At the PBEsol on HSE06 geometries level, a Ga dangling bond (backed by three As) with Si in place of the Ga (charge +1; spin moment 1 μB; 1.0 Å into the In0.5Ga0.5As from the interface; nearest its centre are Si at 0.0 Å, As at 2.4 Å and As at 2.4 Å) in a stack of In0.5Ga0.5As(110)–Al2O3 interface structure (remark: atoms' shifts narrowly missed their lab check; one small model of the interface; the alloy is an ordered stand-in) shows a defect-induced ΔE_B(As 3d) (initial state, averaged over 2 atoms 2.4 Å from the defect center, lower of 2 distinct values there) of 0.56 eV, an initial-state As 3d core-level shift (CLS) in binding energy due to the defect for a single atom at 2.4 Å from its centre (higher in value of 2 inequivalent sites there) of 0.62 eV, an initial-state ΔBE(In 3d) due to the defect (avg. of 2 atoms, 3.9 Å from defect center) of 0.26 eV, an initial-state shift in the 1s binding energy of one oxygen atom caused by the defect centered 3.9 Å away of 0.17 eV, an initial-state shift in the 2p binding energy of one gallium atom caused by the defect centered 4.0 Å away of 0.27 eV and an initial-state ΔBE(In 3d) due to the defect (avg. of 2 atoms, 4.1 Å from defect center) of 0.28 eV. According to DD-PBE0 on HSE06 geometries, F_O-F_O in α-alumina (charge +1, spin 1/2, about C2 symmetry, nucleus: Al with 4 O at 1.80 to 1.99 Å, with the most spin, mean of 2 alike) (remark: this charge is never the stable one) has an e²qQ/h of ²⁷Al of -2.00 MHz and a Voronoi atomic spin population ρ of 0.231 electrons. At the r²SCAN+rVV10 level, rock salt ZnO with Na on 8.33% of the cation sites and Sc on 8.33% of the cation sites (stress-free, one quasi-random Zn40Na4Sc4O48 cell) shows an effective coordination number of oxygen of 5.8 and an average bond distance of O to its bonded neighbors of 2.137 Å. According to transition-state theory with Eckart tunneling on ωB97M-V//ωB97X-D3(BJ), the gas-phase protolysis Mo(CH3O)F5 + CH3OH → Mo(CH3O)2F4 + HF (remark: this method missed its lab check on rates) has a log10(k_∞/k_coll) at 100 °C of -12.0, a log10(k_∞/k_coll) at 200 °C of -10.8, a log10(k_∞/k_coll) at 300 °C of -10.0 and a log10(k_∞/k_coll) at 400 °C of -9.4. According to HSE06 at r²SCAN's lattice, Be on Al's site next to Be on Al's site in wurtzite AlN (space group P63mc) (charge -1, Cs symmetry) has a mean bond length d_Be–N over 3 bonds of the defect Be that forms the shortest single Be–N contact of 1.720 Å and an average distance to 3 neighbouring N atoms from the defect Be whose closest N is further away of 1.800 Å. According to optB88-vdW//rev-vdW-DF2, the reaction CH3CCHCCH* → CH2CCHCCH* + H* on Sc/Si-terminated ScSi(010) (axes c < a < b) (remark: not checked against measurements) has a reaction energy relative to isolated adsorbed species, without coadsorbate interactions of 0.10 eV. According to PBEsol on HSE06 geometries, a Ni_Sn center in tetragonal rutile tin dioxide (charge -1, spin 3/2, about D2h symmetry, nucleus: Sn with 6 O at 2.04 to 2.09 Å, 3.15 Å from the atom with the most spin, mean of 2 alike) (remark: the ground state is unsure) has a Voronoi atomic spin population ρ of 0.000 electrons. At the DD-RSH-CAM level, a Pt_Si center in hafnon (hafnium silicate) shows a d_NN(Pt–O) at q = -4 of 1.95 Å and a displacement of Pt from the lattice site in charge state -4 of 0.89 Å.